Simulation summary

crystal; space group; functional; result
cubic Sr₂ZnFeO₆; Fm3̄m, No. 225; r²SCAN+U; "mean Bader basin volume (Sr) 15.3 Å³; mean Bader basin volume (Zn) 7.7 Å³; mean Bader basin volume (Fe) 6.1 Å³; mean Bader basin volume (O) 11.9 Å³"
hexagonal ScFe₃Ge₂; P6/mmm, No. 191; r2SCAN meta-GGA; "mean Bader basin volume (Sc) 11.6 Å³; mean Bader basin volume (Fe) 14.0 Å³; mean Bader basin volume (Ge) 16.8 Å³"
triclinic Y(SeO₃)F; P1̄, No. 2; r2SCAN meta-GGA; "mean Bader basin volume (Y) 12.3 Å³; mean Bader basin volume (Se) 17.5 Å³; mean Bader basin volume (O) 16.6 Å³; mean Bader basin volume (F) 17.8 Å³"
triclinic C₁₀H₁₈O₄Pb; P1̄, No. 2; r²SCAN+rVV10; "mean Bader basin volume (Pb) 22.9 Å³; mean Bader basin volume (H) 6.7 Å³; mean Bader basin volume (C) 8.0 Å³; mean Bader basin volume (O) 15.8 Å³"
monoclinic GdAt₂Cl; C2/m, No. 12; r²SCAN+rVV10; "mean Bader basin volume (Gd) 18.1 Å³; mean Bader basin volume (At) 55.7 Å³; mean Bader basin volume (Cl) 35.4 Å³"
orthorhombic Sr₂Rh₅Ge₄; Fmmm, No. 69; r2SCAN meta-GGA; "mean Bader basin volume (Sr) 18.5 Å³; mean Bader basin volume (Rh) 20.6 Å³; mean Bader basin volume (Ge) 17.0 Å³"
orthorhombic LiCaTa₂O₆F; Imma, No. 74; r2SCAN meta-GGA; "mean Bader basin volume (Li) 4.2 Å³; mean Bader basin volume (Ca) 12.2 Å³; mean Bader basin volume (Ta) 8.8 Å³; mean Bader basin volume (O) 14.5 Å³; mean Bader basin volume (F) 17.8 Å³"
monoclinic La₃ZnSn₃; C2/m, No. 12; r2SCAN meta-GGA; "mean Bader basin volume (La) 26.3 Å³; mean Bader basin volume (Zn) 20.2 Å³; mean Bader basin volume (Sn) 35.4 Å³"
monoclinic Au₅Sn₂Ge₂; C2/m, No. 12; r2SCAN meta-GGA; "mean Bader basin volume (Au) 24.1 Å³; mean Bader basin volume (Sn) 21.3 Å³; mean Bader basin volume (Ge) 16.9 Å³"
delafossite NdCuO₂; -; r2SCAN meta-GGA; "mean Bader basin volume (Nd) 17.4 Å³; mean Bader basin volume (Cu) 21.3 Å³; mean Bader basin volume (O) 15.1 Å³"
rhombohedral Ag₆RhBr₁₂; R3̄, No. 148; r²SCAN+rVV10; "mean Bader basin volume (Ag) 19.7 Å³; mean Bader basin volume (Rh) 14.4 Å³; mean Bader basin volume (Br) 30.4 Å³"
triclinic Tl₆SeSF₂; P1, No. 1; r²SCAN+rVV10; "mean Bader basin volume (Tl) 30.1 Å³; mean Bader basin volume (Se) 31.9 Å³; mean Bader basin volume (S) 27.2 Å³; mean Bader basin volume (F) 13.8 Å³"
hexagonal Ti₆Sn₂As; P6̄2m, No. 189; r2SCAN meta-GGA; "mean Bader basin volume (Ti) 13.1 Å³; mean Bader basin volume (Sn) 29.4 Å³; mean Bader basin volume (As) 23.8 Å³"
rhombohedral LiTl₂AsI₆; R3, No. 146; r²SCAN+rVV10; "mean Bader basin volume (Li) 4.2 Å³; mean Bader basin volume (Tl) 34.3 Å³; mean Bader basin volume (As) 18.1 Å³; mean Bader basin volume (I) 45.5 Å³"
K4Ag3Br10; I4/mmm; r²SCAN+rVV10; "mean Bader basin volume (K) 23.7 Å³; mean Bader basin volume (Ag) 16.5 Å³; mean Bader basin volume (Br) 37.3 Å³"
ScHf2Rh; Immm; r2SCAN meta-GGA; "mean Bader basin volume (Sc) 11.9 Å³; mean Bader basin volume (Hf) 20.2 Å³; mean Bader basin volume (Rh) 27.3 Å³"
monoclinic RhBiSb; P2₁/c, No. 14; r2SCAN meta-GGA; "mean Bader basin volume (Rh) 19.8 Å³; mean Bader basin volume (Bi) 27.5 Å³; mean Bader basin volume (Sb) 24.4 Å³"
tetragonal Pd₅SnTe; P4/mmm, No. 123; r2SCAN meta-GGA; "mean Bader basin volume (Pd) 17.4 Å³; mean Bader basin volume (Sn) 16.0 Å³; mean Bader basin volume (Te) 20.9 Å³"
orthorhombic Ba₂NdInS₅; Cmc2₁, No. 36; r²SCAN+rVV10; "mean Bader basin volume (Ba) 26.2 Å³; mean Bader basin volume (Nd) 19.1 Å³; mean Bader basin volume (In) 18.1 Å³; mean Bader basin volume (S) 31.0 Å³"
orthorhombic Rb₅CeO₄; Cmmm, No. 65; r²SCAN+rVV10; "mean Bader basin volume (Rb) 35.2 Å³; mean Bader basin volume (Ce) 16.8 Å³; mean Bader basin volume (O) 18.1 Å³"
rhombohedral Zr₆RuIn; R3̄, No. 148; r2SCAN meta-GGA; "mean Bader basin volume (Zr) 19.3 Å³; mean Bader basin volume (Ru) 28.7 Å³; mean Bader basin volume (In) 28.4 Å³"
hexagonal Sr₃TcH₇; P6₃/mmc, No. 194; r2SCAN meta-GGA; "mean Bader basin volume (Sr) 19.9 Å³; mean Bader basin volume (Tc) 17.9 Å³; mean Bader basin volume (H) 12.3 Å³"
monoclinic FeCoPt₃; P2₁/m, No. 11; r2SCAN meta-GGA; "mean Bader basin volume (Fe) 9.7 Å³; mean Bader basin volume (Co) 10.2 Å³; mean Bader basin volume (Pt) 16.7 Å³"
monoclinic K₃Sr₂USe₆; C2/m, No. 12; r²SCAN+rVV10; "mean Bader basin volume (K) 22.0 Å³; mean Bader basin volume (Sr) 19.5 Å³; mean Bader basin volume (U) 19.9 Å³; mean Bader basin volume (Se) 41.2 Å³"
AgMg2AlTe4; I-42m; r²SCAN+rVV10; "mean Bader basin volume (Ag) 25.8 Å³; mean Bader basin volume (Mg) 7.6 Å³; mean Bader basin volume (Al) 8.3 Å³; mean Bader basin volume (Te) 51.3 Å³"
Cs4Pd(PO4)2; P-1; r2SCAN meta-GGA; "mean Bader basin volume (Cs) 36.7 Å³; mean Bader basin volume (Pd) 21.7 Å³; mean Bader basin volume (P) 3.0 Å³; mean Bader basin volume (O) 17.7 Å³"
hexagonal Ba₂BiRuO₆; P6₃/mmc, No. 194; r2SCAN meta-GGA; "mean Bader basin volume (Ba) 24.6 Å³; mean Bader basin volume (Bi) 16.2 Å³; mean Bader basin volume (Ru) 9.7 Å³; mean Bader basin volume (O) 14.3 Å³"
orthorhombic FeCo₂Ni; Cmme, No. 67; r2SCAN meta-GGA; "mean Bader basin volume (Fe) 10.4 Å³; mean Bader basin volume (Co) 11.1 Å³; mean Bader basin volume (Ni) 11.4 Å³"
orthorhombic KSrInTe₃; Cmcm, No. 63; r²SCAN+rVV10; "mean Bader basin volume (K) 23.4 Å³; mean Bader basin volume (Sr) 20.4 Å³; mean Bader basin volume (In) 23.8 Å³; mean Bader basin volume (Te) 52.6 Å³"
tetragonal LaTl₂Sn; P4/mmm, No. 123; r2SCAN meta-GGA; "mean Bader basin volume (La) 23.9 Å³; mean Bader basin volume (Tl) 29.3 Å³; mean Bader basin volume (Sn) 31.6 Å³"
Pd3PtSe4; P42/m; r2SCAN meta-GGA; "mean Bader basin volume (Pd) 19.4 Å³; mean Bader basin volume (Pt) 20.7 Å³; mean Bader basin volume (Se) 20.5 Å³"
rhombohedral K₃SnCl₆; R3̄, No. 148; r²SCAN+rVV10; "mean Bader basin volume (K) 21.4 Å³; mean Bader basin volume (Sn) 17.4 Å³; mean Bader basin volume (Cl) 35.2 Å³"